First-principles data

| crystal | symmetry | case | functional | remark | result |
|---|---|---|---|---|---|
| Dy₃SbO₃ | #12 | - | r2SCAN+rVV10 | - | formation energy per atom -3.2 eV atom⁻¹ |
| SrSiTeO₆ | #149 | neutral vacancy on the O sublattice, O-rich conditions | r2SCAN+rVV10 | - | ΔEf 3.2 eV |
| Mg4Hg11MnSe16 | I-42m | - | r2SCAN+rVV10 | - | average volume per atom 28 A^3/atom |
| Ba₂V₃O₉ | #4 | - | r2SCAN+U | - | calculated density 4.54 g/cm³; energy above the convex hull of competing phases -1 meV per atom |
| La₃Ni₂Si₃ | #63 | (130) face, spin polarization neglected | DFT (r2SCAN) | - | vacuum work function 3.1 eV |
| Zr2NbSi2 | P4/mbm | (110) surface, slab: large | the study of adsorption in BEEF-vdW (on RPBE's structures) | - | BEEF-vdW error estimate for E_ads(H) 0.07 eV |
| Ga₃AsTe₂Se | #8 | Fe atom occupying a Ga lattice site | r2SCAN+rVV10, against HSE06's band edges | - | acceptor CTL w.r.t. VBM 0.64 eV; energy separation between the deepest defect level and the nearest band edge 0.64 eV |
| Cr₄Sn₃Ru(PO₄)₈ | #8 | - | hybrid DFT (HSE06) | - | average volume per atom 12 A^3/atom |
| Na₃AlAs₂ | #72 | (010) face | DFT (r2SCAN) | on (010), C next to Na, H to As | E_ads(dissociated CH₄, adjacent fragments, r2SCAN) 1.73 eV |
| arsenic dioxide (AsO₂) | #62 | - | r2SCAN+rVV10 | without LO-TO splitting | highest phonon wavenumber at q = 0 (without LO–TO splitting) 934 cm⁻¹ |
| Mn2Ge3O8 | C2/m | - | r2SCAN+U (on a learned potential's structures, which DFT didn't relax again where its forces were small, with any size correction from that potential's own relaxations) | - | copper interstitial migration energy along the most favorable pathway 0.389 eV |
| ilmenite-type magnesium metatitanate | - | - | r2SCAN+U, scaled to measurement | - | Eem(Mn²⁺) from r²SCAN+U 1.71 eV |
| Y₄Ti₃O₁₂ | #148 | - | hybrid DFT (HSE06) | - | calculated Eg (direct) 4.42 eV |
| Zr₂Ti₃Ge₄ | #62 | (111) face | DFT (r2SCAN) | - | E_surf 2.0 J m⁻² |
| MgIrO₄ | #14 | - | r2SCAN, with faces that a learned potential relaxed and DFT didn't | - | E_form of a 5 nm particle from MLFF-relaxed slabs not re-relaxed in DFT -1.343 eV atom⁻¹ |
| Ca3La4O9 | Cc | (22-1) surface | DFT (r2SCAN) | may be polar | E_surf 1.1 J m⁻² |